Simulation summary

At the DFT (LDA) level, intermetallic Th3Fe (Cmcm, no. 63) shows a ΔEf of -0.1 eV/atom.
According to DFT-HSE06, radium barium chloride (Ra2BaCl6) (P-62m, no. 189) has a calculated energy band gap of 5.9 eV.